{"formula": "α-SnWO4 (010)/hexagonal WSe2 (0001)", "xc": "r²SCAN+rVV10 with HSE06 band edges", "ΔE_v (film relative to the substrate) [eV]": -0.364, "ΔE_c (film relative to the substrate) [eV]": -0.00185}
{"formula": "Ni2HfSb", "sg": "P63/mmc", "xc": "r²SCAN", "work of adhesion on sapphire(0001) (r2SCAN) [J/m^2]": 1.17, "excess energy per unit area of the interface with (0001)-oriented sapphire at the r²SCAN level [J/m^2]": 2.42, "wetting ratio W_a/W_c on α-Al₂O₃(0001) from the r2SCAN meta-GGA": 0.34}
{"formula": "C2/m Lu2Si2O7(010) on Fd-3m Si(111), fit 2", "xc": "r²SCAN+rVV10 with HSE06 band edges", "ΔE_v (film relative to the substrate) [eV]": -3.15, "ΔE_c (film relative to the substrate) [eV]": 2.46}
{"formula": "Fm-3m TiN(100) on C2/c Li3TaO4(001)", "xc": "r²SCAN+rVV10", "remark": "this method failed a lab check: work of separation", "separation work [J/m^2]": 2.51}